Computed values

[DD-RSH-CAM] tetragonal rutile SnO₂, N_{O} (remark: this charge state isn't settled): N–Sn nearest-neighbour bond length for charge +1 = 2.12 Å, N displacement from the ideal lattice site, charge state +1 = 0.14 Å, N–Sn nearest-neighbour bond length for charge 0 = 2.12 Å, N displacement from the ideal lattice site, charge state 0 = 0.02 Å, N–Sn nearest-neighbour bond length for charge -1 = 2.01 Å, N displacement from the ideal lattice site, charge state -1 = 0.01 Å
[HSE06-D3(BJ) on r2SCAN+rVV10 geometries] isolated N atom on a freestanding graphene monolayer with a single C vacancy defect (remark: barely checked against measurements): E(host) + E(free atom) − E(host + atom) at the lowest-energy site = 12.08 eV, energy relative to ½ N2 (at its deepest site) = -7.21 eV, energy relative to an adatom on the pristine sheet (at its deepest site) = -11.67 eV
[transition-state theory with Eckart tunneling on r2SCAN-D4//ωB97X-D3(BJ)] the gas-phase reaction Al(CH3)3 + cyclo[OSiH2OSiH2OSiH2] → Al(OSiH2OSiH2OSiH2CH3)(CH3)2, second reactant: a molecular model of a siloxane ring of three Si; surface modeled: silica (remark: not checked against measurements): log10 of the high-pressure-limit rate constant (cm³ molecule⁻¹ s⁻¹) at 100 °C = -17.9, log10 of the high-pressure-limit rate constant (cm³ molecule⁻¹ s⁻¹) at 200 °C = -17.2, log10 of the high-pressure-limit rate constant (cm³ molecule⁻¹ s⁻¹) at 300 °C = -16.8, log10 of the high-pressure-limit rate constant (cm³ molecule⁻¹ s⁻¹) at 400 °C = -16.4
[r2SCAN+rVV10] Mg adatom on a free-standing InSe monolayer containing a single top-layer Se vacancy, at the transition state for passing through: height relative to the layer mid-plane (negative below) = -0.42 Å, Bader partial charge of magnesium = 1.57 e, Hirshfeld moment on Mg = 0.00 μB, net spin moment = 0 μB, nearest-neighbor Mg–Se distance = 2.69 Å, nearest-neighbor Mg–In distance = 2.70 Å
[r2SCAN+rVV10] pristine α-Al₂O₃(0001), etch step *Al + *OH + HF(g) → *Al-F + H2O(g) (HF turning OH into H2O; once the site has reacted with 1 HF), 1.37 nm² cell (remark: the saddle covers only a later part of the step): Al-F separation at the saddle point (bond formed in the reaction) = 1.84 Å, O-H separation at the saddle point (bond formed in the reaction) = 1.34 Å, interatomic F-H distance in the activated complex (bond cleaved by the reaction) = 1.09 Å, O–Al separation at the saddle point (shortest of 3 bonds broken in the reaction) = 1.90 Å, length of the longest of 3 scissile O-Al bonds in the transition-state geometry = 3.07 Å, lower bound on the imaginary frequency of the transition state = 505 cm^-1
[rev-vdW-DF2] splitting of chemisorbed SiCl₄ into adsorbed SiCl₃ and a chlorine adatom on Si-terminated C54-type TiSi₂(111) (remark: this method missed its lab check): activation barrier relative to the adsorbed reactant = 0.61 eV, transition-state energy relative to the gas-phase reactant = 0.22 eV
[transition-state theory on optB88-vdW//r2SCAN+rVV10] bare Ru(0001), reaction Ru(dmbd)(CO)3 → Ru(dmbd)(CO)2* + CO* (Ru(dmbd)(CO)3 = tricarbonyl(2,3-dimethylbutadiene)ruthenium) at a full inhibitor layer of acetylacetone (enol) (bound by Hacac → C5H7O2* + ½ H2; 2.5 per nm²), less one molecule per cell,, 1.57 nm² cell, gas at 10 Pa (remark: not checked against measurements; a higher saddle may lie on the way; an upper limit; the rate leaves out the wait in a deeper state, so may be far too fast; with estimated vibrations): common logarithm of the net per-site reaction rate in s⁻¹ at 150 °C, competition from other reactions ignored = 4.2, common logarithm of the net per-site reaction rate in s⁻¹ at 250 °C, competition from other reactions ignored = 4.1, common logarithm of the net per-site reaction rate in s⁻¹ at 350 °C, competition from other reactions ignored = 4.1
[transition-state theory with Eckart tunneling on ωB97M-V//ωB97X-D3(BJ)] gas-phase ligand exchange Ru(acac)2(CO)2 + Si2H6 → RuH(acac)(CO)2 + CH3C(O)CHC(CH3)OSiH2SiH3, acac: acetylacetonate (remark: not checked against measurements; part of the path wasn't followed, so the barrier may be higher): log10(k_∞/k_coll) at 100 °C = -19.8, log10(k_∞/k_coll) at 200 °C = -16.7, log10(k_∞/k_coll) at 300 °C = -14.7, log10(k_∞/k_coll) at 400 °C = -13.3
[HSE06-D3(BJ)//r2SCAN+rVV10] 2×1-reconstructed Si(001), otherwise H-terminated, reaction SiHCl3(g) → SiHCl2* + Cl* (dissociative adsorption; SiHCl2 goes to the Si atom and Cl to the Ga atom) at the two atoms of one dimer (bare Si and bare Ga), 2.36 nm² cell (remark: r2SCAN+rVV10 missed its lab check on barriers; its electronic state is in doubt): reverse reaction barrier = 1.42 eV
[optB88-vdW//rev-vdW-DF2] dissociation of adsorbed C₂H₆ into 2 adsorbed CH₃ on Si-terminated HfSi(210) (b < c < a setting) (remark: not checked against measurements): energy of reaction with all species adsorbed separately = 0.80 eV
[r2SCAN+rVV10] wurtzite GaN with 2.08% Li and 4.17% Hf on the cation sublattice, stress-free, one quasi-random Ga45Hf2LiN48 cell (remark: this method missed its lab check): ε_∞,⊥ = 5.47, high-frequency relative permittivity ε_∞ along c = 5.65
[r2SCAN meta-GGA] zinc-blende InP (space group F4̄3m), Siᵢ migration, path: the lowest for long-range travel, charge +2 (remark: a rival form or path lies close; this method missed its lab check): ΔP_min, lowest principal value of the transition-state elastic dipole tensor less the orientational average of the ground-state one (P > 0 for expansion) = -4.1 eV, ΔP_2 (ΔP_1 ≤ ΔP_2 ≤ ΔP_3), principal values of the saddle-point elastic dipole minus the orientation-averaged ground-state dipole, positive = expansive = 3.3 eV, largest principal value of the saddle-point elastic dipole tensor relative to the orientationally averaged ground-state dipole tensor (positive for lattice expansion) = 11.8 eV
[DFT (PBEsol)] (Mg, Zr) co-doped layered hexagonal AlN with 25% Mg and 25% Zr on the cation sites, layers held flat, stress-free, one quasi-random Al24Mg12Zr12N48 cell (remark: not checked against measurements): lattice parameter a = 3.496 Å, c-axis lattice parameter = 4.344 Å
[transition-state theory on r2SCAN+rVV10] amorphous Si3N4 with 4.3 NH2 and 4.3 NH per nm², RuO4 adsorbed on a full inhibitor layer of hexafluoroacetylacetone (enol) (bound by Hhfac + NH2* → C5HO2F6* + NH3; 1.7 per nm²), less one molecule per cell,, 1.16 nm² cell, gas at 10 Pa (remark: not checked against measurements; one patch of a glass that a learned potential made; the slab has a lower form; with estimated vibrations): log10(θ) at adsorption-desorption equilibrium for the intact molecule, 250 °C, reactions ignored = -4.7
[DD-RSH-CAM] 3R-MoS2 (space group R3m), interstitial F (remark: a lower state may be missing; this method missed its lab check): upper limit of the stable charge-state range = 1 e, q_min (lowest stable charge state) = -1 e
[ωB97M-V//ωB97X-D3(BJ)] gas-phase dissociation FeCp(SiH3)(CO) → FeCp(SiH3) + CO (remark: not checked against measurements): bond dissociation energy (BDE) at 0 K = 0.83 eV
[RPBE ΔSCF on r2SCAN+rVV10 geometries] bare Cu(111), Br atom (bonded to 3 Cu of the surface) of reacted SiBr4 (split into Br3Si (on Cu) and Br (on Cu)), coverage 1.14 per nm² (remark: its lab check passed, but had no case like this; other products may be lower): Br 3d5/2 core-level binding energy (CLBE, Fermi-level reference, aligned to one measured peak) = 68.82 eV
[HSE06 hybrid DFT] m-HfO₂, Ruᵢ, net spin 1 μB at charge +3 and 2 μB at charge +2 (remark: a lower electronic state was found; the spin is unsure; the host also self-traps holes; such energies were too low in their lab check): vertical emission energy for recombination of a valence band hole with the defect in charge state +2 = 0.40 eV, E_abs for hole photoemission to the valence band from q = +3 (vertical) = 4.04 eV
[RPBE//rev-vdW-DF2] elementary step Al(CH₃CH(CH₂)CH₃)3Cl* → Al(CH₃CH(CH₂)CH₃)3* + Cl* over the Al–Co-terminated (110) surface of CoAl (remark: the program warned about an electronic state; the barrier may be too low, as DFT didn't follow the whole path): activation barrier relative to the adsorbed reactant = 0.01 eV
[r2SCAN meta-GGA] wurtzite ZnO with Mg on 16.7% of the cation sites, (0001) film at -2% biaxial strain, one quasi-random Zn40Mg8O48 cell (remark: not checked against measurements): lattice parameter a = 3.176 Å, c-axis lattice parameter = 5.298 Å
[r2SCAN+rVV10] polar orthorhombic (Pca21) ZrO2 with Al on 6.25% of the cation sites and Ta on 6.25% of the cation sites, stress-free, one quasi-random Zr28Al2Ta2O64 cell (remark: not checked against measurements): lattice parameter a = 5.273 Å, lattice constant b = 5.019 Å, c-axis lattice parameter = 5.056 Å
[HSE06-D3(BJ)//r2SCAN+rVV10 with a ωB97M-V cluster correction] Cl-covered Si(001)-2×1, reaction H(g) + Cl* → HCl(g) (abstraction by a radical) at a surface Ge atom next to Si, 2.36 nm² cell (remark: r2SCAN+rVV10 missed its lab check on barriers): transition-state energy relative to the adsorbed state = 0.25 eV, E_TS relative to separated reactants = 0.26 eV, reverse activation energy from the adsorbed products = 1.30 eV, overall energy barrier including desorption (largest rise from any state to a later one) = 0.26 eV
[r2SCAN+rVV10] bare W(110), tetrakis(dimethylamido)zirconium adsorbed on a full inhibitor layer of acetic acid (bound by AcOH → C2H3O2* + ½ H2; 7.4 per nm²), 1.48 nm² cell (remark: not checked against measurements): molecular adsorption energy (negative if bound) = -0.61 eV
[RPBE//r2SCAN+rVV10] Ge(111) covered by 1 ML Cl (one per top Ge atom), etch step (*Ge)3GeCl + HCl(g) → (*Ge)2GeCl2 + *GeH (HCl breaking the Ge-Ge back bond), 1.25 nm² cell (remark: not checked against measurements): adsorption energy before reaction (negative if bound) = 0.05 eV, product energy with respect to the separated reactants = 2.05 eV
[ωB97M-V/C-PCM//B3LYP-D4] the aqueous cleavage of the Ge-H bond of GeH(GeH3)(OH)-H (a cluster model of germanium) by OH⁻, 3 further explicit waters, etchant at 1 mol/L, an alternative to the lowest path found, associative path (remark: this method missed its lab check; ωB97M-V's barriers for Ge and SiGe are far above those from measured etch rates): overall free-energy barrier ΔG‡ (25 °C, largest climb from the reactants or any earlier minimum) = 104.5 kJ/mol
[one-shot HSE06 on r2SCAN+rVV10 orbitals and geometries] freestanding (111)-oriented Hf₀.₅Zr₀.₅O₂ thin film 5 cation layers thick, cut from the ferroelectric orthorhombic Pca2_1 phase, polar axis c, Hf and Zr in alternate planes, with 1 H2O taken up on each face and 1 × (H⁺ taken off on the positive face and H⁺ added on the negative face) per 45 Å² cell (remark: not checked against measurements): surface formation energy (mean of both faces, relative to the crystal and free H2O at 0 K) = 0.74 J m⁻², formation energy relative to monoclinic P21/c bulk and gas-phase H₂O at 0 K = 276.0 meV per cation, parent-crystal ΔE vs. bulk monoclinic (P21/c) = 66.1 meV per cation, cumulative H₂O adsorption energy per cell on the initially bare film (negative if energetically favoured) = -3.142 eV
[r2SCAN meta-GGA] amorphous 3:1:2 indium-gallium-zinc oxide, Zn atom (bonded to 4 O at 1.90 to 2.06 Å), defect-free, quenched sample 4 (remark: such values missed their lab check; a learned potential made the glass): ⁶⁷Zn quadrupolar coupling constant C_Q = 33.8 MHz, asymmetry η_Q of the quadrupole coupling tensor = 0.50
[transition-state theory on r2SCAN+rVV10 (no better than guessing on published processes)] clean cobalt (0001) versus OH-terminated amorphous HfO₂ (6.7 OH/nm²), initial uptake of tetrakis(dimethylamido)hafnium after the inhibitor acetylacetone (enol) (100 Pa; a layer with a one-molecule gap in each cell wherever it stays), precursor at 10 Pa (remark: this method missed its lab check on sticking probabilities; first steps on ideal surfaces, not a film's selectivity; one patch of a glass that a learned potential made; the limits are for a further step that takes 1 s or no time; this approach missed its lab check on selectivity; uptake on Co(0001) may be too high; uptake on HfO2 is rough): lower bound on log10 of the ratio of uptake rates, Co(0001) to HfO₂, at 150 °C = -0.7, lower bound on log10 of the ratio of uptake rates, Co(0001) to HfO₂, at 250 °C = -0.4, lower bound on log10 of the ratio of uptake rates, Co(0001) to HfO₂, at 350 °C = -0.1, upper limit of the log10 uptake-rate ratio Co(0001)/HfO₂ at 150 °C = 12.4, upper limit of the log10 uptake-rate ratio Co(0001)/HfO₂ at 250 °C = 11.0, upper limit of the log10 uptake-rate ratio Co(0001)/HfO₂ at 350 °C = 9.4
[r2SCAN meta-GGA] interstitial B at the Σ3 (112)[1-10] symmetric tilt grain boundary in CsCl-type NiAl, 1.24 solute atoms per nm²: nearest-neighbor B-Ni distance (shortest) = 1.88 Å, nearest-neighbor B-Al distance (shortest) = 2.14 Å, QTAIM (Bader) atomic charge of the B solute = -1.46 e, solute-induced expansion normal to the boundary (relative to the clean boundary) = 0.06 Å
[vdW-DF2] tBuNH2 adsorbed on bare Ir(111), coverage 0.98 per nm², intact: shortest N-Ir bond length between adsorbate and surface = 2.29 Å
[r2SCAN+rVV10] SiF4 adsorbed on fluorinated β-Ga2O3(010), with 2.9 terminal F and 8.7 bridging F per nm², coverage 0.73 per nm², intact (remark: the surface is metastable, as it has a lower form): adsorbate net charge from Bader analysis = 0.01 e, ΔE_vac on adsorption = -0.20 eV
[scalar-relativistic r2SCAN] isolated system of one neutral helium atom and one neutral oxygen atom, lowest electronic state found, spin-unrestricted: net number of unpaired electrons at 0.6 Å = 0.00, net number of unpaired electrons at 0.7 Å = 0.00, net number of unpaired electrons at 0.8 Å = 0.00, net number of unpaired electrons at 0.9 Å = 0.00, net number of unpaired electrons at 1 Å = 0.00, net number of unpaired electrons at 1.1 Å = 0.00